Computed values

When Hg substituting for Ag in KAgF6 (space group R-3m) (1 in 4) is calculated with r2SCAN meta-GGA (remark: doubtful: two programs disagree under PBEsol), the substitutional energy is 1.16 eV. When a W dopant on a Nb site (W_Nb) (next to 8 Mo and 6 Nb) in trigonal Mo₅Nb₄ (space group P3̄m1) (1 in every 16 substituted) is calculated with HSE06 hybrid DFT, the substitutional energy is 0.20 eV. When an Al dopant on a Zn site (Al_Zn) (site 3 of 3) in monoclinic Zn₃Cd₂Mg₃O₈ (space group Pm) (1 in every 6 substituted) is calculated with r²SCAN+SOC (remark: doubtful: it includes the strain energy of another functional's geometry), the substitutional energy is -3.37 eV. When a Pb dopant on a Sb site (Pb_Sb) in rhombohedral SnNiSb (space group R3̄m) (1 in every 8 substituted) is calculated with DFT-LDA (remark: doubtful: it includes the strain energy of another functional's geometry), the substitutional energy is 0.33 eV. When Bi substituting for S in Rb2Pt3S4 (space group Fmmm) (1 in 16) is calculated with r2SCAN meta-GGA, the substitutional energy is 2.04 eV. When a Cl dopant on a Br site (Cl_Br) (next to 3 Mn) in rhombohedral FeMnBr₄ (space group R3̄m) (1 in every 16 substituted) is calculated with SevenNet-l3i5 (machine-learned potential) (remark: doubtful: it includes the strain energy of another functional's geometry), the substitutional energy is -0.36 eV. We ran r²SCAN+rVV10 on an Ir dopant on a Co site (Ir_Co) in cubic CuCo₄Nb (space group F4̄3m) (1 in every 16 substituted) and found that its substitutional energy is -0.31 eV. When an As dopant on an O site (As_O) (next to 1 Fe) in orthorhombic FeSr₄SbO₈ (space group Cmmm) (1 in every 16 substituted) is calculated with r2SCAN meta-GGA (remark: not the ground state), the substitutional energy is 5.58 eV. We ran r2SCAN meta-GGA on a Mn dopant on a Mg site (Mn_Mg) in antifluorite Mg₂C (1 in every 32 substituted) and found that its substitutional energy is 0.38 eV. When a Sn dopant on an Al site (Sn_Al) (next to 8 Al and 4 Zr) in tetragonal Al₅Ti₂Zr (space group I4/mmm) (1 in every 25 substituted) is calculated with r2SCAN meta-GGA, the substitutional energy is 0.73 eV. When a Zr dopant on a W site (Zr_W) (next to 1 Ge and 9 Si) in orthorhombic MoW₃GeSi₇ (space group Imm2) (1 in every 9 substituted) is calculated with MACE-MPA-0 (machine-learned potential), the substitutional energy is 0.14 eV. We ran r2SCAN meta-GGA on a P dopant on an O site (P_O) (3-fold site) in monoclinic YSeO₃F (space group P2₁/c) (1 in every 12 substituted) and found that its substitutional energy is 5.41 eV. When a Sn dopant on an Al site (Sn_Al) in trigonal AlAgS₂ (space group P3m1) (1 in every 9 substituted) is calculated with MACE-MPA-0+D3(BJ) (machine-learned potential), the substitutional energy is 1.86 eV. When a Zn dopant on a Ga site (Zn_Ga) (site 2 of 3) in monoclinic AlGa₃In₃As₇ (space group Cm) (1 in every 9 substituted) is calculated with DFT (PBEsol) (remark: doubtful), the substitutional energy is 0.59 eV. We ran HSE06 hybrid DFT on a Zr dopant on a Ta site (Zr_Ta) in tetragonal TaLiNa₂S₄ (space group P4̄2m) (1 in every 4 substituted) and found that its substitutional energy is 1.28 eV. We ran MS0 on Hf substituting for Nb (8-fold site) in Nb5W4 (space group I4/mmm) (1 in 15) (remark: doubtful: it includes the strain energy of another functional's geometry) and found that its substitutional energy is 0.35 eV. When K substituting for Cs in Cs2Sb2Al2O7 (space group P-3m1) (1 in 6) is calculated with SevenNet-l3i5 (machine-learned potential), the substitutional energy is -0.02 eV. We ran DFT-LDA on a Cl dopant on a Se site (Cl_Se) (next to 2 Cd and 2 Hg) in monoclinic HgCd₂Se₂Te (space group Cm) (1 in every 12 substituted) (remark: doubtful: it includes the strain energy of another functional's geometry) and found that its substitutional energy is -0.08 eV. When an As dopant on a S site (As_S) in tetragonal Zn₄S₂SeTe (space group P4̄m2) (1 in every 8 substituted) is calculated with DFT (PBEsol), the substitutional energy is 1.99 eV. When a Sb dopant on a Cd site (Sb_Cd) (site 2 of 2) in tetragonal HgCd₃Te₄ (space group I4̄2m) (1 in every 15 substituted) is calculated with r²SCAN+D3(BJ)-ATM (remark: doubtful), the substitutional energy is 2.62 eV. We ran DFT (PBEsol) on Be substituting for Pd in δ-Pd2Al3 (space group P-3m1) (1 in 18) and found that its substitutional energy is 2.15 eV. We ran r²SCAN+rVV10 on a Ta dopant on a Pb site (Ta_Pb) (site 1 of 2) in orthorhombic Pb₃O₄ (space group Pbam) (1 in every 12 substituted) and found that its substitutional energy is -6.66 eV. When Ni at a substitutional site (Ni_B) (7-fold site) in α-B (1 in every 48 substituted) is calculated with DFT (PBEsol), the substitutional energy is 1.47 eV. We ran DFT-LDA on a Bi dopant on a Ti site (Bi_Ti) in L12 Al₃Ti (1 in every 8 substituted) and found that its substitutional energy is 4.54 eV.